First-principles data

An O atom (bonded to 2 Ga and 1 Zn; 3.78 Å from the defect) at interstitial H (charge -1; as a hydroxyl; nearest metals Ga at 2.3 Å, In at 2.6 Å, Zn at 3.0 Å, Ga at 3.1 Å and In at 3.1 Å) in InGaZnO₄ (amorphous, low density, 4.75 g/cm³) was studied in DFT-r2SCAN (remark: not checked against measurements; a learned potential made the glass; metals trap two of the electrons, and in HSE06 such forms are almost never as stable as charge +1; without the cell's charged background, about 0.2 eV higher per unit of positive charge; with the core hole its sign may differ), where its initial-state O 1s binding-energy shift (relative to its element's mean in the defect-free film) equals 0.58 eV and its initial-state O 1s binding-energy shift (relative to the same atom without the defect) equals -0.15 eV.